Computed values

Compound & Case & Functional & Remark & Result \\
\hline
monoclinic HfO2 & vacancy–yttrium complex (V_O–Y_Hf), on the O site with 3 Hf neighbours at a mean 2.08 Å, net spin 0 μB at charge +1 and 1 μB at charge 0, in a metastable form at charge 0 & DD-r2SCAN + one-dimensional multiphonon theory with HSE06 coupling & such values missed their lab check badly, and real capture can be far faster & direct MPE electron capture cross section at 300 K (initial charge +1) 8.9e-16 cm² \\
4H-SiC & scandium–oxygen complex (Sc_Si–O_C), on the hexagonal site of C and the quasi-cubic site of Si, net spin 1 μB at charge 0 and 0 μB at charge -1 & r2SCAN + one-dimensional multiphonon theory with HSE06 coupling & such values missed their lab check badly, and real capture can be far faster & direct MPE electron capture cross section at 300 K (initial charge 0) 5e-15 cm² \\
GaN & vacancy–oxygen complex (V_Ga–O_N), net spin 2 μB at charge 0 and 1 μB at charge -1 & DD-r2SCAN + one-dimensional multiphonon theory with HSE06 coupling & the spin is unsure; the carrier changes its orbital on the way; from an extrapolated curve; other routes probably dominate; such values missed their lab check badly, and real capture can be far faster & direct MPE electron capture cross section at 300 K (initial charge 0) 1.3e-24 cm² \\